DFT results

The reaction Ga(OCH3)2* + F* → Ga vacancy + GaF(OCH3)2(g) at a top Ga atom (originally bonded to 5 F) on GaF3(01-12) at its fivefold site (2.01 nm² cell) was studied in HSE06-D3(BJ)//r2SCAN+rVV10 (remark: not checked against measurements; a state may be metastable), where its energy change on desorption of the etch product equals 4.66 eV. Interstitial Si in RhSi (Pnma) (in an open site, not as a dumbbell, lowest such form found) was studied in PBEsol + dilute-defect thermodynamics (remark: not checked against measurements), where its effective defect formation energy E_f,eff from the local Arrhenius slope of concentration at 300 °C, stoichiometric compound equals 3.07 eV, its apparent activation energy of defect formation at 300 °C for a 0.2 at.% Rh excess equals 4.59 eV and its apparent activation energy of defect formation at 300 °C for a 0.2 at.% Si excess equals 1.57 eV. Within transition-state theory on r2SCAN+rVV10, the reaction Si-N + H2 → Si-H + H-N of one molecule with one Si-N bond in amorphous hydrogenated silicon-rich nitride (SiN:H) with 13 atomic percent hydrogen (simulation cell Si52N56H16) (at one 1.71 Å bond picked as typical, with the attacked Si bonded to 4 N, and the leaving N to 3 Si at angles of 105° and 117° to the bond) (remark: not checked against measurements; the glass is a bond-switching model; other bonds change too; the attacked bond doesn't fully break; no tunnelling or back reaction) is found to have a log10 of the pre-exponential factor in s⁻¹ at 900 °C, including the zero-point contribution of 10.9. HfCl4 adsorbed on OH-covered m-HfO2(-111) (terminal hydroxyls: 2.3 nm⁻², bridging hydroxyls: 2.3 nm⁻²) (1.31 nm² cell) was studied in transition-state theory on r2SCAN+rVV10 (remark: not checked against measurements), where its Arrhenius activation energy for molecular desorption (250 °C) equals 2.92 eV, its log10 of the prefactor of molecular desorption in s⁻¹ at 250 °C equals 17.7, its log10 of the rate constant for non-dissociative desorption in s⁻¹ at 150 °C equals -17.1, its log10 of the rate constant for non-dissociative desorption in s⁻¹ at 250 °C equals -10.5, its log10 of the rate constant for non-dissociative desorption in s⁻¹ at 350 °C equals -6.0 and its log10 of the rate constant for non-dissociative desorption in s⁻¹ at 450 °C equals -2.7. tetragonal HfO2:Sn (P42/nmc, Sn at 3.12% of cations) (stress-free, one quasi-random Hf31SnO64 cell) was studied in HSE06 on r2SCAN+rVV10 geometries (remark: the same calculation in r2SCAN+rVV10 missed its lab check), where its energy relative to the polar o-phase (Pca2_1) equals 72.9 meV per formula unit. Within transition-state theory on optB88-vdW//r2SCAN+rVV10, the reaction [C2H3O2]* + MoOF4 → F* + [C2H3O2]MoOF3* at a full inhibitor layer of acetic acid (bound by AcOH + OH* → C2H3O2* + H2O; 5.4 per nm²), less one molecule per cell, on amorphous Al2O3 with 7.2 OH per nm² (1.11 nm² cell, gas at 10 Pa) (remark: not checked against measurements; an unconfirmed saddle; in the adsorbed product the ligand only bridges to the surface; one patch of a glass that a learned potential made; the product can fall back, so it assumes a further step that takes 1 s; the reference layer relaxed to a lower form; the slab has a lower form; with estimated vibrations) is found to have a log10 of the net rate per site in s⁻¹ at 250 °C, for this reaction in the absence of competing ones of -6.7, a log10 of the net rate per site in s⁻¹ at 400 °C, for this reaction in the absence of competing ones of -8.3 and a log10 of the net rate per site in s⁻¹ at 550 °C, for this reaction in the absence of competing ones of -9.4. A substitutional carbon impurity at the nitrogen site in cubic BN (charge 0, spin 1/2, about C3v symmetry, nucleus: B with 1 C at 1.56 Å and 3 N at 1.56 to 1.59 Å, 1.56 Å from the atom with the most spin, mean of 3 alike) was studied in r2SCAN on HSE06 geometries, where its C_Q(¹¹B) equals -1.46 MHz and its net spin within the atom's Voronoi cell equals 0.005 electrons. The reaction [C2H3O2]* + Hf(NEtMe)4 → NEtMe* + [C2H3O2]Hf(NEtMe)3 (Hf(NEtMe)4 = tetrakis(ethylmethylamido)hafnium) at a full inhibitor layer of acetic acid (bound by AcOH + OH* → C2H3O2* + H2O; 3.4 per nm²) on amorphous SiO2 with 4.1 OH per 100 Å² of surface (1.45 nm² cell, gas at 10 Pa) was studied in transition-state theory on optB88-vdW//r2SCAN+rVV10 (remark: not checked against measurements; an unconfirmed saddle; one patch of a glass that a learned potential made; the slab has a lower form; with estimated vibrations), where its log10 of the net rate per site in s⁻¹ at 150 °C, for this reaction in the absence of competing ones equals -2.2, its log10 of the net rate per site in s⁻¹ at 250 °C, for this reaction in the absence of competing ones equals -3.3 and its log10 of the net rate per site in s⁻¹ at 350 °C, for this reaction in the absence of competing ones equals -4.0. Within PBEsol ΔSCF on r2SCAN+rVV10 geometries, a surface Zr atom (bonded to 7 O, and to O of the adsorbate; 1.9 Å below the adsorbate-free surface's top heavy atom) beside reacted H2O2 (split into HO2 (on Zr) and H (on O)) on hydroxylated monoclinic ZrO2(-111) surface (4.5 bridging OH/nm²) (coverage 0.75 per nm²) (remark: its lab check passed, but had no case like this; other products may be lower; less sure for a transition metal in a compound) is found to have a Zr 3d5/2 binding energy shift relative to the substrate peak of 0.22 eV. the Al(CH3)F adsorbate on the Al/Ir-terminated IrAl(110) facet was studied in RPBE//rev-vdW-DF2 (remark: the same calculation in rev-vdW-DF2 missed its lab check), where its formation energy (reference phases: Al(s), CH4(g), HF(g), H2(g)) equals -2.14 eV. Within r2SCAN+rVV10, the reaction C=C + H2O → C(OH)-CH of one molecule with one C=C bond in C96H54 model of a-C:H at 36 at% H (at one 1.34 Å bond picked for a low transition state, with the attacked C bonded to 3 C, and the double bond's other C to 1 H and 2 C at angles of 116° and 128° to the bond) (remark: this method missed its lab check on reaction energies; the glass is a bond-switching model) is found to have a Δ_rE relative to the infinitely separated molecule and glass, negative if exoergic of -0.58 eV. Within DFT-PBEsol, beta-NbPd3 (Pmmn, #59) (r2SCAN structure, axes c < a < b) is found to have a ballistic-limit conductance per cross-sectional area, current crossing the (111) plane of 0.424 ×10¹⁵ S/m².